Simulation summary

Calculations on tetragonal Y$_{4}$AgZn in #123 with DFT-HSE06 yield a C$_{33}$ of 86.38 GPa, a C$_{44}$ of 39.25 GPa, a polycrystalline Poisson's ratio ν (Hill average) of 0.233, a longitudinal sound velocity v$_{l}$ (polycrystalline) of 4.284 km s⁻¹, a S-wave velocity of the polycrystalline material of 2.529 km s⁻¹ and an elastic Debye temperature θ$_{D}$ of 276.4 K.
Calculations on SrZnCuGe2 in I-4m2 with DFT-PBEsol yield a C$_{33}$ of 134.0 GPa, a C$_{44}$ of 47.63 GPa, an isotropically averaged Drude plasma energy of 4.774 eV, a bare in-plane plasma frequency ω$_{p}$,ab of 5.038 eV, an intraband plasma energy for polarisation parallel to the c axis of 4.196 eV and an orientationally averaged ρλ figure of merit of 18.40 10⁻¹⁶ Ω m².